When the dissociation of adsorbed CH3CH2OH into adsorbed CH3CH2O and H on Br-precovered Mo(110) (5.3 Br atoms per nm²) (A = 1.12 nm²) is calculated with RPBE//rev-vdW-DF2 (remark: the layer rearranges into a higher form than its reference, and a lower one may exist; any barrier to entering the layer is left out), the apparent activation barrier, referenced to the gas-phase reactant is 0.79 eV.